Simulation summary

We ran r2SCAN+rVV10 on the band of the bend of OH bonded to two Hf (the 2nd highest in wavenumber of 3 such; one mode per cell) at the reacting site after the step O-H* + MoO2Cl2 → O-MoO2Cl* + HCl on hydroxylated monoclinic HfO2(-111) slab carrying 2.3 bridging and 2.3 terminal OH groups per square nanometer (1.3 nm² cell) (remark: such values missed their lab check in r2SCAN+rVV10; the product may have lower forms) and found that its harmonic wavenumber is 883 1/cm and its harmonic vibrational frequency upon H-to-D isotopic substitution is 646 1/cm.
When the band of the skeletal bend at Sn bonded to two F and four O (mixed with the symmetric Sn-F stretch of F bonded to two Sn; 2 modes per cell) on fluorinated rutile SnO2(110), with 4.7 terminal F and 4.7 bridging F per nm² (1.3 nm² cell) is calculated with rev-vdW-DF2 (remark: such values missed their lab check in r2SCAN+rVV10), the intensity-weighted harmonic frequency ΣI_iω_i/ΣI_i is 447 1/cm.
We ran ωB97X-D3(BJ) on gaseous LaCl2Br (name: bromodichlorolanthanum) and found that its harmonic frequency ω_1 (of 6 modes, lowest first) is 19 1/cm, its harmonic frequency ω_2 (of 6 modes, lowest first) is 59 1/cm, its harmonic frequency ω_3 (of 6 modes, lowest first) is 71 1/cm, its harmonic frequency ω_4 (of 6 modes, lowest first) is 239 1/cm, its harmonic frequency ω_5 (of 6 modes, lowest first) is 334 1/cm and its harmonic frequency ω_6 (of 6 modes, lowest first) is 347 1/cm.
We ran r2SCAN+rVV10 on the band of the Si-O stretch of OH bonded to Si (mixed with the motion of the slab's own bonds; 4 modes per cell) at the reacting site before the step O-H* + SiMe3(NMe2) → O-SiMe2(NMe2)* + CH4 on amorphous SiO2 with 4.1 OH per nm² (1.5 nm² cell) (remark: such values missed their lab check in r2SCAN+rVV10; one small patch, and a learned potential made the glass) and found that its intensity-weighted harmonic frequency ΣI_iω_i/ΣI_i is 964 1/cm and its harmonic vibrational frequency upon H-to-D isotopic substitution is 918 1/cm.
When gaseous AlFI (name: fluoroiodoaluminium) is calculated with ωB97X-D3(BJ), the harmonic frequency ω_1 (of 3 modes, lowest first) is 151 1/cm, the harmonic frequency ω_2 (of 3 modes, lowest first) is 362 1/cm and the harmonic frequency ω_3 (of 3 modes, lowest first) is 826 1/cm.
We ran rev-vdW-DF2 on the band of the antisymmetric stretch of H bonded to two Ga (mixed with the symmetric stretch of H bonded to two Ga; one mode per cell) at the reacting site after the step H2(g) → H* + H* (at an adatom and the nearest rest atom (bare Ga and bare Ga)) on clean GaN(0001)-2×2 with Ga adatoms (1.0 nm² cell) (remark: the product may have lower forms) and found that its harmonic wavenumber is 1346 1/cm.
We ran RPBE at r2SCAN's lattice on the (N_O–N_O) defect complex in baddeleyite (zirconium dioxide) (charge +3, at a 3-fold site of O, C1 symmetry, local vibrational mode: the only one, mainly a stretch of N-N) (remark: its lab check passed, but had no case like this) and found that its harmonic wavenumber is 1836 1/cm.
We ran r2SCAN+rVV10 on the band of the antisymmetric deformation of CH3 bonded to Ge (2 modes per cell) at the reacting site after the step SiH3CH3(g) → SiH3* + CH3* (at the two atoms of one dimer (bare Ge and bare Ge)) on Si(001)-(2×1):H surface (termination intact outside the sites involved) (2.4 nm² cell) (remark: the product may have lower forms) and found that its intensity-weighted harmonic frequency ΣI_iω_i/ΣI_i is 1439 1/cm and its harmonic vibrational frequency upon H-to-D isotopic substitution is 1041 1/cm.
We ran PBEsol on the band of the bend of OH bonded to two In (one mode per cell) at the reacting site before the step O-H* + SiMe3(NMe2) → O-SiMe3* + HNMe2 on hydroxylated (111) surface of bixbyite In2O3 with a bridging OH density of 3.4 nm⁻² (1.8 nm² cell) (remark: such values missed their lab check in r2SCAN+rVV10) and found that its harmonic wavenumber is 748 1/cm.
We ran HSE06 at r2SCAN's lattice on the (C_Al–F_O) defect complex in sapphire (aluminum oxide) (charge +2, C1 symmetry, local vibrational mode: the highest of 3) (remark: its lab check passed, but had no case like this) and found that its harmonic wavenumber is 1452 1/cm.
When the (Hf_Si–Si_N) defect complex in β-silicon nitride (charge +3, Cs symmetry, local vibrational mode: the 3rd highest of 3 found about its light atoms, mostly of atoms other than the defect's Si, in a phonon gap) is calculated with RPBE at r2SCAN's lattice (remark: its lab check passed, but had no case like this; further local modes may be missing; may lie within the host's longitudinal optical band), the harmonic wavenumber is 762 1/cm.
When the (B_Si–C_Si) defect complex in 4H-silicon carbide (4H polytype, charge +1, C1 symmetry, local vibrational mode: the 5th highest of 5 found about its light atoms, mostly of atoms other than the defect's C and B, in a phonon gap) is calculated with r2SCAN (remark: its lab check passed, but had no case like this; the structure may be metastable in r2SCAN; the structure changed as it relaxed; further local modes may be missing), the harmonic wavenumber is 676 1/cm and the mode wavenumber in the harmonic approximation (defect B as B-10 rather than B-11) is 678 1/cm.
We ran PBEsol on the band of the bend of OH bonded to three Mg and Mo (the higher in wavenumber of 2 such; one mode per cell) at the reacting site after the step O-H* + MoO2Cl2 → O-MoO2Cl* + HCl on hydroxylated MgO(111), with 13.1 bridging OH per nm² (0.9 nm² cell) (remark: such values missed their lab check in r2SCAN+rVV10; the product may have lower forms) and found that its harmonic wavenumber is 816 1/cm.
When gaseous InCl2 (name: indium dichloride) is calculated with ωB97X-D3(BJ), the harmonic frequency ω_1 (of 3 modes, lowest first) is 89 1/cm, the harmonic frequency ω_2 (of 3 modes, lowest first) is 342 1/cm and the harmonic frequency ω_3 (of 3 modes, lowest first) is 369 1/cm.
We ran r2SCAN+rVV10 on the band of the symmetric C-H stretch of CH3 bonded to C (3 modes per cell) at the reacting site after the step AsH2C(CH3)3(g) → AsHC(CH3)3* + H* (at two bonded surface atoms (bare Al and bare As)) on clean AlAs(110) (1.4 nm² cell) (remark: the product may have lower forms) and found that its intensity-weighted harmonic frequency ΣI_iω_i/ΣI_i is 2982 1/cm, its band position with Morse anharmonic correction is 2850 1/cm and its harmonic vibrational frequency upon H-to-D isotopic substitution is 2144 1/cm.
When the (V_O–H_i) defect complex in wurtzite zinc(II) oxide [P63mc, No. 186] (charge +1, C3v symmetry, local vibrational mode: the 2nd highest of 2) is calculated with HSE06 at r2SCAN's lattice (remark: the H fills the vacancy), the vibrational wavenumber in the harmonic approximation using a cell with 72 sites and a single k point is 717 1/cm.
When the band of the symmetric N-H stretch of weakly hydrogen-bonded NH2 bonded to Al (2 modes per cell) at the reacting site before the step N-H* + SiMe3(NMe2) → N-SiMe3* + HNMe2 on (NH2 + H)/AlN(10-10) at full coverage (one NH2 atop each surface Al, one H atop each surface N) (0.9 nm² cell) is calculated with r2SCAN+rVV10, the intensity-weighted harmonic frequency ΣI_iω_i/ΣI_i is 3445 1/cm and the harmonic vibrational frequency upon H-to-D isotopic substitution is 2497 1/cm.
We ran r2SCAN on the (N_Se–H_i) defect complex in 2H-tungsten diselenide [P63/mmc, No. 194] (2H polytype, at the measured lattice, charge 0, C3v symmetry, local vibrational mode: the 2nd highest of 5, a bend or wag of H across its bond to N, 2-fold degenerate) and found that its harmonic wavenumber is 907 1/cm, its ω_harm (reduced displacement set for functional comparison) is 910 1/cm, its harmonic vibrational frequency of the deuterated defect (H → D) is 689 1/cm and its harmonic wavenumber after ¹⁴N → ¹⁵N isotopic substitution at the defect N atom is 904 1/cm.
When the band of the bend of NH bonded to two Si (mixed with the antisymmetric Si-N stretch of NH bonded to two Si; 4 modes per cell) on a-Si2N2O with NH2, OH and NH surface densities of 1.7, 3.4 and 3.4 nm⁻² (1.2 nm² cell) is calculated with PBEsol (remark: such values missed their lab check in r2SCAN+rVV10; one small patch, and a learned potential made the glass), the intensity-weighted harmonic frequency ΣI_iω_i/ΣI_i is 1118 1/cm.
We ran RPBE at r2SCAN's lattice on interstitial H next to interstitial O in InGaZnO4 [P2/m] (Ga and Zn ordered in rows, charge -1, C1 but nearly Cs symmetry, local vibrational mode: the highest of 4 found about its light atoms, mainly a stretch of O-H) (remark: the defect has a further local mode, which wasn't calculated) and found that its harmonic wavenumber is 3699 1/cm.
When gaseous OsH2 (name: osmium dihydride) is calculated with ωB97X-D3(BJ), the harmonic frequency ω_1 (of 3 modes, lowest first) is 687 1/cm, the harmonic frequency ω_2 (of 3 modes, lowest first) is 2234 1/cm and the harmonic frequency ω_3 (of 3 modes, lowest first) is 2260 1/cm.
When C on S's site next to Cl on S's site in 2H-MoS2 [P63/mmc] (2H polytype, at the measured lattice, charge -1, C3v symmetry, local vibrational mode: the highest of 2, 2-fold degenerate) is calculated with r2SCAN, the harmonic wavenumber is 644 1/cm, the ω_harm (reduced displacement set for functional comparison) is 649 1/cm and the harmonic frequency with ¹³C substituted for ¹²C at the defect C atom is 621 1/cm.
We ran ωB97X-D3(BJ) on gaseous SiClBr2⁺ (singlet, cation of: dibromochlorosilyl radical) and found that its harmonic frequency ω_1 (of 6 modes, lowest first) is 126 1/cm, its harmonic frequency ω_2 (of 6 modes, lowest first) is 151 1/cm, its harmonic frequency ω_3 (of 6 modes, lowest first) is 218 1/cm, its harmonic frequency ω_4 (of 6 modes, lowest first) is 339 1/cm, its harmonic frequency ω_5 (of 6 modes, lowest first) is 637 1/cm and its harmonic frequency ω_6 (of 6 modes, lowest first) is 725 1/cm.
We ran rev-vdW-DF2 on the band of the scissor of GeH2 bonded to two Ge (2 modes per cell) at the reacting site before the step H* + H* → H2(g) (with both atoms from the first of two neighbouring top atoms that aren't dimerised (GeH-H and GeH-H); each site atom also has an outer H) on hydrogen-terminated Ge(001) 2×1 surface (2.6 nm² cell) and found that its intensity-weighted harmonic frequency ΣI_iω_i/ΣI_i is 807 1/cm.
We ran r2SCAN on the (V_Si–H_i) defect complex in hafnon (hafnium orthosilicate) (charge -3, C1 but nearly Cs symmetry, local vibrational mode: the only one, mainly a stretch of O-H) and found that its harmonic wavenumber is 3431 1/cm, its harmonic vibrational frequency of the deuterated defect (H → D) is 2500 1/cm and its harmonic vibrational frequency with ¹⁸O substituted for ¹⁶O at an O site 0.98 Å from the defect H atom is 3420 1/cm.
We ran ωB97X-D3(BJ) on gaseous VOBr2 (name: dibromooxovanadium) and found that its harmonic frequency ω_1 (of 6 modes, lowest first) is 58 1/cm, its harmonic frequency ω_2 (of 6 modes, lowest first) is 79 1/cm, its harmonic frequency ω_3 (of 6 modes, lowest first) is 200 1/cm, its harmonic frequency ω_4 (of 6 modes, lowest first) is 283 1/cm, its harmonic frequency ω_5 (of 6 modes, lowest first) is 442 1/cm and its harmonic frequency ω_6 (of 6 modes, lowest first) is 1167 1/cm.
When the band of the rock of SiH2 bonded to Si (mixed with the wag of SiH2 bonded to Si; one mode per cell) at the reacting site after the step Si2H6(g) → Si2H5* + H* (at the two atoms of one dimer (bare Si and bare Si)) on clean Si0.75Ge0.25(001)-2×1 (2.4 nm² cell) is calculated with r2SCAN+rVV10 (remark: the product may have lower forms), the harmonic wavenumber is 520 1/cm.
We ran RPBE at r2SCAN's lattice on the (V_B–H_i) defect complex in boron nitride [F-43m, No. 216] (charge 0, C3v symmetry, local vibrational mode: the only one, mainly a stretch of N-H) and found that its harmonic wavenumber is 3220 1/cm.
When gaseous CoCl(CO)⁺ (quartet, cation of: carbonylchlorocobalt) is calculated with ωB97X-D3(BJ), the harmonic frequency ω_1 (of 6 modes, lowest first) is 35 1/cm, the harmonic frequency ω_2 (of 6 modes, lowest first) is 254 1/cm, the harmonic frequency ω_3 (of 6 modes, lowest first) is 279 1/cm, the harmonic frequency ω_4 (of 6 modes, lowest first) is 283 1/cm, the harmonic frequency ω_5 (of 6 modes, lowest first) is 510 1/cm and the harmonic frequency ω_6 (of 6 modes, lowest first) is 2371 1/cm.
We ran r2SCAN+rVV10 on the band of the symmetric Hf-Cl stretch of Cl bonded to Hf (one mode per cell) at the reacting site after the step HfCl4 → HfCl3* + Cl* on bare Al(111) (1.1 nm² cell) (remark: such values missed their lab check in r2SCAN+rVV10; the product may have lower forms) and found that its harmonic wavenumber is 356 1/cm.